Calculated properties

Crystal  Case  Method  Remark  Result
β-gallium(III) oxide  native Ga interstitial next to a substitutional Al impurity at the Ga site, charge +1, on the Ga site with 4 O at 1.84 to 1.87 Å  DFT-r2SCAN  -  average Bader charge of 2 Ga atoms 3.3 Å from the defect center (higher-valued of 2 types at that distance) 2.00 e; O Bader charge (mean of 2 atoms, 3.7 Å from defect centre) -1.30 e; Ga Bader charge (mean of 2 atoms, 3.8 Å from defect centre) 1.90 e; O Bader charge (mean of 4 atoms, 4.2 Å from defect centre) -1.30 e; net atomic charge from Bader analysis for one Ga atom 4.2 Å from the center of the defect 2.00 e; net atomic charge from Bader analysis for one O atom 5.6 Å from the center of the defect -1.31 e
bare GaN(10-10)  surface Ga atom (bonded to 3 N, and to Cl of the adsorbate; 0.1 Å below the adsorbate-free surface's top heavy atom; one of 2 alike) beside the adsorbed product of the step MoO2Cl2 → MoO2Cl* + Cl*, coverage 1.01 per nm²  r2SCAN on r2SCAN+rVV10 geometries  the product may have lower forms  ground-state q_Bader(Ga) 1.58 e; atoms-in-molecules (AIM) charge on Ga with the core vacancy present and its charge counted 1.89 e; max–min spread in initial-state Ga 2p3/2 chemical shifts among like atoms 0.25 eV